Calculated properties

At the level of a mean-field microkinetic model on RPBE//rev-vdW-DF2 (worse than guessing on published processes), thermal ALD of TiSi2 on Si/Ti-terminated C54-TiSi2(131) (axes a < b < c) from Ti(N(CH3)2)3Cp, then SiCl4, then H2 (doses: 10 Pa for 2 s then 100 Pa for 10 s then 100 Pa for 10 s, with 5 s purges) (remark: this model missed its lab check; the precursor already loosens a ligand as it lands; the model has no sink for the precursor's carbon, so any that stays limits growth; saturation is unsure, as dense layers rebuild the surface; no growth of TiSi2; that may be false, as this functional puts deposition too far uphill) shows a net Si growth per cycle (100 °C) of 0.00 atoms/nm², a net Ti growth per cycle (100 °C) of 0.00 atoms/nm², a net Si growth per cycle (200 °C) of 0.00 atoms/nm², a net Ti growth per cycle (200 °C) of 0.00 atoms/nm², a net Si growth per cycle (300 °C) of 0.00 atoms/nm² and a net Ti growth per cycle (300 °C) of 0.00 atoms/nm².